When the reaction N-H* + HfCl4 → N-HfCl3* + HCl (first ligand exchange) on Si(100)-(2×1) with each dimer carrying NH$_2$ on one atom and H on the other, NH$_2$ always on the same side of the row (1.18 nm² simulation cell) is calculated with r2SCAN+rVV10 (remark: this method missed its lab check on barriers; a higher saddle may lie on the way), the surface reaction barrier from the adsorbed reactant, E$_{act}$ is 1.18 eV, the ΔE$_{TS}$ with reactants at infinite separation as reference is -0.63 eV, the reverse reaction barrier measured from an intermediate is 0.47 eV and the effective energy barrier including the desorption step (largest climb from any state to any later state) is 2.28 eV.